DFT results

a-In–Ga–Zn–O with cation ratio In:Ga:Zn = 3:1:1, O atom (bonded to 3 In and 1 Zn; 2.80 Å from the defect) at an O vacancy holding one H (charge -1; as H on metal; the missing O was bonded to 3 In and 1 Ga; nearest metals Ga at 1.6 Å, In at 1.8 Å, In at 2.3 Å, In at 2.7 Å and In at 3.4 Å) by HSE06 on r²SCAN geometries (remark: such values missed their lab check; a learned potential made the glass; metals trap two of the electrons, and in HSE06 such forms are almost never as stable as charge +1) => oxygen-17 quadrupolar coupling C_Q 2.43 MHz
a-InGaO (In:Ga = 2:1), O atom (bonded to 3 In and 1 Ga; 3.66 Å from the defect) at an O vacancy (charge +2; the missing O was bonded to 2 In and 1 Ga; nearest metals In at 2.2 Å, In at 2.2 Å, Ga at 2.9 Å, In at 3.1 Å and Ga at 3.2 Å) by r2SCAN (remark: such values missed their lab check; a learned potential made the glass) => oxygen-17 quadrupolar coupling C_Q -2.79 MHz, η (EFG) 0.71
a-InZnO (In:Zn = 2:1), O atom (neighbours Zn at 1.90 Å (which has 4 O), Zn at 2.08 Å (4 O), In at 2.17 Å (5 O), In at 2.47 Å (5 O); 2.8 Å from the defect) at interstitial H (charge -1; as H on metal; nearest metals In at 1.9 Å, In at 2.0 Å, Zn at 2.9 Å, In at 3.1 Å and In at 3.1 Å) by LAK on r²SCAN geometries (remark: such values missed their lab check; a learned potential made the glass; usually not the lowest form at this charge) => oxygen-17 quadrupolar coupling C_Q 2.53 MHz, η (EFG) 0.43
a-InZnO (In:Zn = 1:3), O atom (bonded to 1 In and 3 Zn; 3.94 Å from the defect) at an O vacancy (charge 0; the missing O was bonded to 2 In and 2 Zn; nearest metals In at 1.5 Å, In at 2.0 Å, Zn at 2.5 Å, Zn at 2.9 Å and Zn at 3.0 Å) by r2SCAN (remark: such values missed their lab check; a learned potential made the glass; includes a lasting rearrangement of the glass) => oxygen-17 quadrupolar coupling C_Q 3.60 MHz, η (EFG) 0.57